ordered SrCu2As0.5Sb1.5 in P-4m2, Va_Cu (q = 0) (site 2 of 3), 30 atoms/cell | HISS | density of states within about 0.4 eV of the Fermi level 0.273 states/eV per atom
A15 IrTi3, Zn_Ir, 1 out of 8 | r²SCAN+SOC | density of states within about 0.4 eV of the Fermi level 1.221 states/eV per atom